Simulation summary

At the r²SCAN level, C1 Ge1 Ta2(10-10) surface in P63/mmc, hexagonal shows an electron work function of 4.03 eV.
According to r²SCAN, Al1 B8 Nb1 Sc2(10-14) surface in P6/mmm, hexagonal has an electron work function of 4.12 eV.
At the PBEsol level, Ge2 Ti3(221) surface in P4/mbm, tetragonal shows an electron work function of 4.27 eV.
According to r²SCAN, Ba3 Ge5(110) surface in Cmcm, orthorhombic has an electron work function of 2.68 eV.
According to r²SCAN, Cu1 Hf1 Si2(111) surface in P4/nmm, tetragonal has an electron work function of 4.46 eV.
According to r²SCAN, Al2 B2 Co3(101) surface in Cmmm, orthorhombic has an electron work function of 4.94 eV.
According to r2SCAN+rVV10, Sb3 Se2 Te2(001) surface in C2/m, monoclinic has an electron work function of 4.12 eV.
At the RPBE level, Bi1 Ga2 Te3(010) surface in Immm, orthorhombic shows an electron work function of 4.48 eV.
At the RPBE level, the (10-11) surface plane of silver tin diselenide (AgSnSe2) in R-3m, rhombohedral shows an electron work function of 4.43 eV.
According to r²SCAN, Bi1 Ni2 Y5(001) surface in I4/mcm, tetragonal (no spin) has an electron work function of 3.76 eV.
According to r²SCAN, B1 Ni1 Ta4(112) surface in P4/nbm, tetragonal (no spin) has an electron work function of 3.92 eV.
According to r²SCAN, Ba3 O1(021) surface in Cmme, orthorhombic has an electron work function of 2.40 eV.
At the r²SCAN level, Ir3 Mn1(11-20) surface in P63/mmc, hexagonal shows an electron work function of 4.83 eV.
According to r²SCAN, the (11-20) surface of Zr27PTe26 in P-6m2 has an electron work function of 3.70 eV.
At the r²SCAN level, Mo1 Ru3(0001) surface in P63/mmc, hexagonal shows an electron work function of 4.61 eV.
At the r²SCAN level, B3 Mn1 Ta1(131) surface in Cmcm, orthorhombic (no spin) shows an electron work function of 4.67 eV.
At the r²SCAN level, the (001) surface plane of ruarsite (RuAsS) shows an electron work function of 5.00 eV.
According to r2SCAN+rVV10, C14 Laves phase YTc2(10-11) surface has an electron work function of 3.09 eV.
According to r²SCAN, cubic Laves phase GdRh2(331) surface has an electron work function of 3.48 eV.
At the r2SCAN+rVV10 level, Ca1 Cu1 Pt1(100) surface in Pnma, orthorhombic shows an electron work function of 2.40 eV.
At the r²SCAN level, Hf5 N6 Y1(10-1) surface in C2/m, monoclinic shows an electron work function of 1.91 eV.
According to r2SCAN+rVV10, Bi1 Sb1 Si1 Zn1(11-20) surface in R3m, rhombohedral has an electron work function of 4.44 eV.
At the r²SCAN level, Ge1 Mg2 Pt5(221) surface in Cmmm, orthorhombic shows an electron work function of 4.77 eV.
At the r²SCAN level, Ba1 Ce2 O4(100) surface in Pnma, orthorhombic shows an electron work function of 1.89 eV.